First-principles data

| crystal | case | functional | remark | result |
|---|---|---|---|---|
| Ge(GeH₃)F₂-GeH₃ + F⁻ reaction in water (Ge-Ge cleavage, Ge cluster model) | 3 further explicit waters, etchant at 1 mol/L, associative path | ωB97M-V/SMD//B3LYP-D4 | this method missed its lab check | electronic energy of TS4 (H transfer) relative to the separated reactants 62.2 kJ mol⁻¹; E_elec(PC) rel. to isolated reactants -70.3 kJ mol⁻¹ |
| Ge-Sn bond breaking by HF(aq) in GeSn modeled as a GeF₃-SnH₃ cluster | 3 further explicit waters, etchant at 1 mol/L, associative path | ωB97M-V/SMD//B3LYP-D4 | this method missed its lab check | electronic energy of TS4 (H transfer) relative to the separated reactants 126.3 kJ mol⁻¹; electronic energy of the fourth intermediate relative to the separated reactants (with the bond broken and a new group on the center) 119.3 kJ/mol; electronic energy of the fifth transition state relative to the separated reactants (H transfer) 122.0 kJ/mol; E_elec(PC) rel. to isolated reactants -35.8 kJ mol⁻¹ |